Simulation summary

Calculations on CdPbI₄ (P2/m, monoclinic) with MACE-MPA-0+D3(BJ) (machine-learned potential) yield a ΔE$_{f}$ of -0.92 eV atom⁻¹.
Calculations on Ge2RhVTe6 (R3) with MACE-MPA-0 (machine-learned potential) (remark: doubtful: it includes the strain energy of another functional's geometry) yield a ΔE$_{f}$ of -0.22 eV atom⁻¹.
Calculations on Ag2PbGeS4 (Aem2) with r2SCAN (remark: doubtful: it includes the strain energy of another functional's geometry) yield a ΔE$_{f}$ of -0.28 eV atom⁻¹. Experiment gives Ag2PbGeS4 (phase not stated) a formation enthalpy of -303.6 kJ/mol (298 K, saturated solid solution based on the compound, extrapolated from 240-290 C, EMF).
Calculations on Ga$_{3}$P$_{2}$As (Cm, No. 8) with PBE+D3(BJ) (remark: doubtful: it includes the strain energy of another functional's geometry) yield a ΔE$_{f}$ of -0.40 eV atom⁻¹.
With SevenNet-l3i5 (machine-learned potential), we obtain for LaSO (Cmce, No. 64) a ΔE$_{f}$ of -2.66 eV atom⁻¹.
Calculations on ordered FeSe₀.₁₂₅S₀.₁₂₅Te₀.₇₅ (Amm2) with LDA (remark: doubtful: it includes the strain energy of another functional's geometry) yield a ΔE$_{f}$ of -0.09 eV atom⁻¹.
Calculations on In$_{2}$AlGa$_{3}$Sb$_{2}$As$_{4}$ (C2, No. 5) with PBEsol yield a ΔE$_{f}$ of -0.19 eV atom⁻¹.
With MACE-MPA-0 (machine-learned potential), we obtain for CdMg$_{5}$O$_{6}$ (R3, No. 146) a ΔE$_{f}$ of -2.48 eV atom⁻¹.
Calculations on MgSiAsP (I212121) with PET-OMat-S (machine-learned potential) yield a ΔE$_{f}$ of -0.36 eV atom⁻¹.
Calculations on MgZnSe$_{2}$ (P3m1, No. 156) with MACE-MPA-0 (machine-learned potential) yield a ΔE$_{f}$ of -0.98 eV atom⁻¹.
With r2SCAN, we obtain for SrCaTi2O6 (I-42m) a ΔE$_{f}$ of -3.48 eV atom⁻¹.
With PET-OMAD-S (machine-learned potential), we obtain for Cu$_{2}$ClI (Pmc2$_{1}$, No. 26) a ΔE$_{f}$ of -0.31 eV atom⁻¹.